PBEsol on r2SCAN+rVV10 geometries gives the 6-cation-layer rutile (P42/mnm) TiO2(101) slab in vacuum (in-plane cell optimized, areas taken as A0 (as cut), no surface passivation) (remark: not checked against measurements; these methods wrongly put other TiO2 phases below rutile) an energy relative to the bulk rutile (P42/mnm) phase of 293.2 meV per cation.